| formula | symmetry | system | method | remark | result |
|---|---|---|---|---|---|
| Cs4K2BiP | P-6m2 | - | r2SCAN+rVV10 shifted to the HSE06 gap | - | refractive index at 589 nm 1.49 |
| Mn₂Sc₃Si₃ | Cmcm | - | r2SCAN with spin–orbit coupling | - | orbital moments (spins along a, Mn) 0.013 μB; orbital moments (spins along c, Mn) 0.013 μB |
| Ga₃ScN₄ | Cm | substitutional Mg impurity at the Sc site (MgSc), under the most favorable growth conditions for the defect | r2SCAN with HSE06 band edges | further charges may be stable | formation energy with Fermi level at valence band top (charge +1) 1.54 eV; formation energy with Fermi level at valence band top (charge 0) 1.01 eV |
| Pd₆Pr₃Sb₅ | Pmmn | neutral Sb-site vacancy (VSb), 2a site (0.25, 0.25, 0.84), Sb-rich conditions | r²SCAN | - | unrelaxed formation energy 2.67 eV |
| tetragonal CaHCl(001)/cubic ZnGa₂O₄(100) heterojunction | - | - | r2SCAN+rVV10 with HSE06 band edges | this method missed its lab check | valence offset (film less substrate) -0.48 eV; conduction offset (film less substrate) 0.03 eV |
| InPtSr₂O₆ | Fm3̄m | - | r²SCAN | - | Curie temperature 67 K; mean field temperature 123 K; Curie Weiss temperature 123 K; magnon bandwidth 112 meV |
| FeSrN₂ | P2₁/c | - | r²SCAN | - | energy above hull 40 meV/atom; cohesive energy 4.57 eV/atom; states at Fermi level 0.22 per eV per atom; unenhanced Sommerfeld coefficient 2.04 mJ/(mol K²); density 4.88 g/cm³ |
| TiGeSe₃ | P1̄ | - | HSE | - | calculated least direct gap 1.46 eV |
| AlPt₃Pd₁₂ | P4/mmm | - | r2SCAN with spin–orbit coupling | - | magnetic anisotropy constant -0.67 MJ/m³; magnetic anisotropy energy -0.12 meV per magnetic atom |
| a-Al₀.₉Si₀.₁O₀.₃₄N₀.₈ on 4H-SiC | - | - | r²SCAN | a learned potential made the glass | insulator density 3.029 g/cm³; insulator's optical permittivity 3.845 |
| Ca2Pd4AuSn3 | P-4m2 | 197Au Mössbauer spectrum | r²SCAN | - | quadrupole splitting (Au) -0.08 mm/s |
| AuLaGe₃ | I4mm | 197Au Mössbauer spectrum | r²SCAN | - | quadrupole splitting (Au) -0.82 mm/s; field gradient Vzz (Au) -7.73 ×10²¹ V/m²; field gradient's asymmetry (Au) 0.00 |